Calculated properties

PET-OMat-S (machine-learned potential) run on wurtzite SiGe in P63mc, at 4 GPa finished: H − H_ZB = 6.39 meV per atom
MACE-MPA-0 (machine-learned potential) run on ordered Sn0.5Ge0.5 in P63/mmc, #194, P = 4.5 GPa finished: H − H_ZB = 59.37 meV per atom
r²SCAN run on B1 columbium carbide, P = 10 GPa (remark: doubtful: it includes the strain energy of another functional's geometry) finished: H − H_ZB = -682.1 meV per atom
r²SCAN run on TaGe in P63/mmc, #194, relaxed at 4 GPa from wurtzite (remark: doubtful: it includes the strain energy of another functional's geometry) finished: H − H_ZB = -717.5 meV per atom
r²SCAN run on 2H-carborundum in P63mc, #186, P = 10 GPa finished: H − H_ZB = 4.23 meV per atom